Calculated properties

1. ScHSSe in Cmc21, +3% biaxial strain in the (010) plane, other dimensions held: HSE06+D3(BJ) calculated band gap 2.17 eV
2. WFeB2 in Pnma, +2% uniaxial strain along [001], other dimensions held: r2SCAN density of states within about 0.4 eV of the Fermi level 0.454 states/eV per atom, energy relative to the unstrained cell 4.805 meV/atom, uniaxial stress, positive in tension 8.162 GPa
3. rhombohedral manganese metagermanate in No. 155: r2SCAN (remark: not the ground state) formation energy -1.80 eV/atom
4. orthorhombic copper germanide: SCAN density of states within about 0.4 eV of the Fermi level 0.262 states/eV per atom